First-principles data

With r2SCAN+U, we obtain for LaMgNiFeO6 (space group Pc) a Pugh's ratio B/G of 2.14, a v_l of 6.90 km s⁻¹, a shear wave velocity of 3.70 km s⁻¹, a Debye-averaged speed of sound of 4.13 km s⁻¹, a Debye temperature θ_D of 559 K and a κ_ph,min of 1.6 W/m·K.
Calculations on YMnRh2 intermetallic (space group Fm-3m) with r²SCAN yield a magnetic moment of 1.17 μB per atom.
Calculations on Sr2Pd2Pt intermetallic (space group Immm) with r²SCAN yield a mean atomic volume of 23.1 Å³/atom.
With r²SCAN, we obtain for SrPdGeO5 (space group C2/c) a mean atomic volume of 12.8 Å³/atom.
With r²SCAN, we obtain for Li2WO4 (space group R-3) an elastic constant C11 of 70.1 GPa, an elastic constant C12 of 40.0 GPa, an elastic constant C13 of 26.6 GPa, an elastic constant C33 of 94.1 GPa, an elastic constant C44 of 17.8 GPa and an elastic constant C14 of 0.4 GPa.
Calculations on Ba2Al7Ge (space group P-4m2) with r²SCAN yield a reflectivity (450 nm) of 63 %, a reflectivity (550 nm) of 60 %, a reflectivity (633 nm) of 59 % and a reflectivity (650 nm) of 59 %.
Calculations on CsAgGa2Br8 (space group P-3) with r2SCAN+rVV10 yield a density of states effective mass for electrons of 0.37 m₀, a conduction band effective density of states N_c at 300 K of 5.7e+18 cm⁻³, an energy separation to the next conduction band of 0.81 eV, a hole effective mass of 4.3 m₀, a m*_DOS,h of 8.2 m₀ and an effective density of states for holes at T = 300 K of 5.9e+20 cm⁻³.
With r²SCAN, we obtain for La3PN5 (space group I4/mcm) an average Bader charge of La of 1.94 e, an average Bader charge of P of 3.50 e and an average Bader charge of N of -1.86 e.
Calculations on the palladium gold antimonide Pd3AuSb (space group C2/c) with r²SCAN yield an enthalpy of formation of -0.28 eV atom⁻¹.
Calculations on Mo3Sb7 (space group Im-3m) with r²SCAN yield an electron occupation of the 4d subshell per molybdenum atom of 5.6, a Mo 4d-band center vs. E_F (occupied states) of -1.77 eV, an electron occupation of the 5s subshell per antimony atom of 1.6, a Sb 5s-band center vs. E_F (occupied states) of -9.09 eV, an electron occupation of the 5p subshell per antimony atom of 3.2 and a Sb 5p-band center vs. E_F (occupied states) of -2.90 eV.
Calculations on the 119Sn Mössbauer spectrum of BiSn3Se6 (space group P21/m) with r2SCAN+rVV10 yield a ⟨δ⟩ relative to CaSnO3 or SnO2 of 2.39 mm/s.
Calculations on CoRh3 intermetallic (space group Pm-3m) with r²SCAN yield an imaginary part of the interband dielectric function at 0.5 eV of 135, an imaginary part of the interband dielectric function at 0.75 eV of 85, an imaginary part of the interband dielectric function at 1 eV of 84, an imaginary part of the interband dielectric function at 1.25 eV of 56, an imaginary part of the interband dielectric function at 1.5 eV of 45 and an imaginary part of the interband dielectric function at 2 eV of 29.
With r²SCAN, we obtain for NiRu2Rh2 (space group C2/c) a free-carrier plasma frequency of 3.91 eV, a v_F,rms of 2.60 ×10⁵ m/s, an interconnect figure of merit ρλ of 9.47 ×10⁻¹⁶ Ω m², a smallest intraband plasma frequency of 3.68 eV, a maximum Drude plasma frequency of 4.10 eV and a resistivity scaling figure of merit ρλ for the best axis of 8.78 ×10⁻¹⁶ Ω m².
Calculations on perovskite CdVO3 with r2SCAN+U yield a ΔE to next VB (same spin) of 0.00 eV.
Calculations on the lithium cerium titanium sulfide Li3Ce3TiS8 (space group R-3m) with HSE06 yield a computed lowest direct bandgap of 2.05 eV.
With r2SCAN + SOC, we obtain for ordered CsGaTe0.5S1.5 (space group Cm) a spin-splitting energy ΔE (VB) of 0.00 meV and a spin splitting of the conduction band of 20 meV.